r2SCAN meta-GGA predicts that monoclinic Zr3N2 (C2/m) has a density of 6.85 g/cm³, a cohesive energy of 6.93 eV/atom and a states at Fermi level of 0.433 per eV per atom.
r2SCAN+rVV10 predicts that monoclinic CuMgInTe3 (Cm) has a density of 5.22 g/cm³, an energy above competing phases of 26 meV/atom and a cohesive energy of 3.21 eV/atom.
r2SCAN meta-GGA predicts that cubic V6CoGa (Pm-3) has a density of 7.03 g/cm³, an energy above competing phases of 37 meV/atom and a cohesive energy of 4.63 eV/atom.
r2SCAN0 predicts that Mg31CrO32 (P4/mmm) has a density of 3.74 g/cm³ and an energy above competing phases of 12 meV/atom.
r2SCAN+U predicts that cubic Ni2FeO4 (Fd-3m) has a density of 5.60 g/cm³, an energy above competing phases of 14 meV/atom and a states at Fermi level of 0.37 per eV per atom.
r2SCAN meta-GGA gives triclinic Hf7Ta(P2O7)8 (P1) a density of 3.99 g/cm³, an energy above competing phases of 10 meV/atom and a cohesive energy of 6.16 eV/atom.
r2SCAN meta-GGA predicts that LaNiRuGe2 (I-4m2) has a density of 8.15 g/cm³, an energy above competing phases of 43 meV/atom, a cohesive energy of 5.20 eV/atom and a states at Fermi level of 0.47 per eV per atom.
r2SCAN meta-GGA gives tetragonal SrCoN (P4_2/mmc) a density of 5.26 g/cm³, an energy above competing phases of 10 meV/atom, a cohesive energy of 4.35 eV/atom and a states at Fermi level of 0.06 per eV per atom.
HSEsol predicts that triclinic Pb7BeGa16Te16Se16 (P1) has a density of 6.08 g/cm³ and an energy above competing phases of 56 meV/atom.
DFT (PBEsol) gives hexagonal Nb4AlC2 (P6_3/mmc) a density of 7.11 g/cm³, an energy above competing phases of -16 meV/atom and a states at Fermi level of 0.30 per eV per atom.
r2SCAN+D4 gives Pt2Bi3Te (P-3m1) a density of 11.92 g/cm³, an energy above competing phases of 22 meV/atom and a states at Fermi level of 0.43 per eV per atom.
r2SCAN meta-GGA gives rhombohedral CaY2O (R-3m) a density of 3.92 g/cm³, an energy above competing phases of 186 meV/atom, a cohesive energy of 4.72 eV/atom and a states at Fermi level of 0.30 per eV per atom.
r2SCAN meta-GGA predicts that monoclinic Sr2TaN3 (C2/c) has a density of 6.20 g/cm³, an energy above competing phases of -154 meV/atom and a cohesive energy of 5.66 eV/atom.
r2SCAN+U predicts that tetragonal Cu16Cd7FeO32 (I-4) has a density of 6.70 g/cm³, an energy above competing phases of 23 meV/atom and a states at Fermi level of 0.11 per eV per atom.
r2SCAN meta-GGA predicts that AlB2-type ZrB2 has a density of 6.07 g/cm³, a cohesive energy of 7.07 eV/atom and a states at Fermi level of 0.092 per eV per atom. In experiments on ZrB2 (P6/mmm), the density is 6.11 g/cm³ (theoretical density) and the cohesive energy is 7.11 eV per atom (hexagonal, atomization energy from thermochemical data at 298 K).
r2SCAN meta-GGA gives L12 MnNi3 (Pm-3m) a density of 8.59 g/cm³, an energy above competing phases of -33 meV/atom, a cohesive energy of 4.50 eV/atom and a states at Fermi level of 0.44 per eV per atom.